Computed values

We ran GGA-PBE on V₄TiSi₃ [#140] ((001)-plane biaxial strain: -2.4%) and found that its volume is 13.0 Å^3/atom.